transition-state theory on HSE06-D3(BJ)//r2SCAN+rVV10 gives the reaction Ru(chd)(CO)3 → Ru(chd)(CO)2* + CO (Ru(chd)(CO)3 = tricarbonyl(1,3-cyclohexadiene)ruthenium) at a full inhibitor layer of (dimethylamino)trimethylsilane (bound by SiMe3(NMe2) + H* → SiC3H9* + C2H7N; 2.8 per nm²), less one molecule per cell, on amorphous SiO2 surface with an OH density of 4.1 nm⁻² (in-plane cell area 1.45 nm², pressure of the gas 10 Pa) (remark: not checked against measurements; one patch of a glass that a learned potential made; the slab has a lower form; with estimated vibrations) a Arrhenius activation energy of the reaction from the adsorbed state (250 °C) of 1.69 eV, a log10 of the rate constant of the reaction from the adsorbed state in s⁻¹ (250 °C) of -2.3 and a log10 of the reaction probability per collision (250 °C) of -14.5.